First-principles data

1. Au2Cu2O3 (I41/amd): PBEsol+DMFT maximum dynamically screened moment of a d shell in the paramagnetic state 0.850 μ_B, maximum equal-time d-shell moment 0.946 μ_B
2. ordered MnSe₀.₅Te₀.₅ (Pmmn), +2% biaxial strain in the (001) plane: PBEsol+DMFT (remark: not the ground state) maximum dynamically screened moment of a d shell in the paramagnetic state 4.440 μ_B, maximum equal-time d-shell moment 4.485 μ_B
3. HfCoPdIn (P4/nmm): PBEsol+DMFT maximum dynamically screened moment of a d shell in the paramagnetic state 0.523 μ_B, maximum equal-time d-shell moment 1.464 μ_B, quasiparticle mass enhancement 1.725
4. Mn3Ge (I4/mmm): PBEsol+DMFT maximum dynamically screened moment of a d shell in the paramagnetic state 2.090 μ_B, maximum equal-time d-shell moment 2.683 μ_B
5. VSn3Se5Te3 (P3m1): PBEsol+DMFT maximum dynamically screened moment of a d shell in the paramagnetic state 1.936 μ_B, maximum equal-time d-shell moment 2.455 μ_B, quasiparticle mass enhancement 2.622
6. Hf₄NiGaN₂ (P6̄m2): PBEsol+DMFT maximum dynamically screened moment of a d shell in the paramagnetic state 0.068 μ_B, maximum equal-time d-shell moment 1.040 μ_B, quasiparticle mass enhancement 1.060
7. NiGeO₃ (R3̄), R-3 order with 62% unlike pairs: PBEsol+DMFT (remark: not the ground state) maximum dynamically screened moment of a d shell in the paramagnetic state 1.876 μ_B, maximum equal-time d-shell moment 1.910 μ_B
8. ordered Hf₀.₅Zr₀.₅TiAs (I4mm): PBEsol+DMFT maximum dynamically screened moment of a d shell in the paramagnetic state 0.204 μ_B, maximum equal-time d-shell moment 1.642 μ_B, quasiparticle mass enhancement 1.190
9. Zr3Ir2RhGa3 (P-62m): PBEsol+DMFT maximum dynamically screened moment of a d shell in the paramagnetic state 0.026 μ_B, maximum equal-time d-shell moment 1.181 μ_B, quasiparticle mass enhancement 1.016
10. Zr₂FeAs₂ (P6₃/mmc): PBEsol+DMFT maximum dynamically screened moment of a d shell in the paramagnetic state 0.538 μ_B, maximum equal-time d-shell moment 1.798 μ_B, quasiparticle mass enhancement 1.403
11. FeCo2B (Pnma), +2.4% biaxial strain in the (010) plane, other dimensions held: PBEsol+DMFT maximum dynamically screened moment of a d shell in the paramagnetic state 2.117 μ_B, maximum equal-time d-shell moment 2.518 μ_B
12. ordered Hf₀.₅Ti₀.₅Se₂ (Cm): PBEsol+DMFT maximum dynamically screened moment of a d shell in the paramagnetic state 0.053 μ_B, maximum equal-time d-shell moment 1.455 μ_B
13. VTaMnGe (F4̄3m), on the lattice of VCrMnGe: PBEsol+DMFT maximum dynamically screened moment of a d shell in the paramagnetic state 0.606 μ_B, maximum equal-time d-shell moment 2.080 μ_B, quasiparticle mass enhancement 1.337
14. Hf₄MoSi₃C₈ (P3m1): PBEsol+DMFT maximum dynamically screened moment of a d shell in the paramagnetic state 0.278 μ_B, maximum equal-time d-shell moment 1.772 μ_B, quasiparticle mass enhancement 1.129
15. Mn4GaGe3 (R3), +3.6% biaxial strain in the (10-10) plane, other dimensions held: PBEsol+DMFT maximum dynamically screened moment of a d shell in the paramagnetic state 2.004 μ_B, maximum equal-time d-shell moment 2.684 μ_B
16. Sr₃Ru₂Se₇ (I4/mmm): PBEsol+DMFT maximum dynamically screened moment of a d shell in the paramagnetic state 0.326 μ_B, maximum equal-time d-shell moment 1.530 μ_B, quasiparticle mass enhancement 1.205
17. WNb₂S₆ (P6̄m2): PBEsol+DMFT maximum dynamically screened moment of a d shell in the paramagnetic state 0.225 μ_B, maximum equal-time d-shell moment 1.689 μ_B, quasiparticle mass enhancement 1.145
18. Co₂PdNi₂ (C2/m): PBEsol+DMFT maximum dynamically screened moment of a d shell in the paramagnetic state 1.152 μ_B, maximum equal-time d-shell moment 1.728 μ_B, quasiparticle mass enhancement 2.707
19. HfZrVS₆ (R3): PBEsol+DMFT maximum dynamically screened moment of a d shell in the paramagnetic state 1.108 μ_B, maximum equal-time d-shell moment 1.920 μ_B, quasiparticle mass enhancement 2.002
20. Sc2Co3Si (P63/mmc): PBEsol+DMFT maximum dynamically screened moment of a d shell in the paramagnetic state 0.177 μ_B, maximum equal-time d-shell moment 1.425 μ_B, quasiparticle mass enhancement 1.341
21. Ti₂FeAuCo₂Al₂ (P4̄m2), +1.5% biaxial strain in the (001) plane: PBEsol+DMFT maximum dynamically screened moment of a d shell in the paramagnetic state 0.760 μ_B, maximum equal-time d-shell moment 1.703 μ_B, quasiparticle mass enhancement 1.938
22. TaMoAsBi (Imm2): PBEsol+DMFT maximum dynamically screened moment of a d shell in the paramagnetic state 0.210 μ_B, maximum equal-time d-shell moment 1.769 μ_B, quasiparticle mass enhancement 1.104
23. FeNi₄Zn₃ (P4/mmm): PBEsol+DMFT maximum dynamically screened moment of a d shell in the paramagnetic state 2.299 μ_B, maximum equal-time d-shell moment 2.616 μ_B
24. Sr₂NbN₃ (C2/c): PBEsol+DMFT maximum dynamically screened moment of a d shell in the paramagnetic state 0.041 μ_B, maximum equal-time d-shell moment 1.573 μ_B
25. TaCo₂ (Fd3̄m): PBEsol+DMFT maximum dynamically screened moment of a d shell in the paramagnetic state 0.228 μ_B, maximum equal-time d-shell moment 1.478 μ_B, quasiparticle mass enhancement 1.361
26. LaMnAl₆ (P4/mmm): PBEsol+DMFT maximum dynamically screened moment of a d shell in the paramagnetic state 2.262 μ_B, maximum equal-time d-shell moment 2.661 μ_B
27. CoMn (Pnma): PBEsol+DMFT maximum dynamically screened moment of a d shell in the paramagnetic state 0.469 μ_B, maximum equal-time d-shell moment 2.119 μ_B, quasiparticle mass enhancement 1.549
28. SrLaVO₄ (Cmcm): PBEsol+DMFT maximum dynamically screened moment of a d shell in the paramagnetic state 1.806 μ_B, maximum equal-time d-shell moment 2.112 μ_B, quasiparticle mass enhancement 6.886
29. LiCo₃C (Pm3̄m): PBEsol+DMFT maximum dynamically screened moment of a d shell in the paramagnetic state 0.564 μ_B, maximum equal-time d-shell moment 1.499 μ_B, quasiparticle mass enhancement 2.396
30. MnRh₂Ge₄ (P4/mmm): PBEsol+DMFT maximum dynamically screened moment of a d shell in the paramagnetic state 1.628 μ_B, maximum equal-time d-shell moment 2.422 μ_B, quasiparticle mass enhancement 2.352
31. MnZnF₄ (P2₁2₁2): PBEsol+DMFT maximum dynamically screened moment of a d shell in the paramagnetic state 4.921 μ_B, maximum equal-time d-shell moment 4.929 μ_B
32. SrTiNiAs₂ (F222): PBEsol+DMFT maximum dynamically screened moment of a d shell in the paramagnetic state 0.211 μ_B, maximum equal-time d-shell moment 1.628 μ_B, quasiparticle mass enhancement 1.333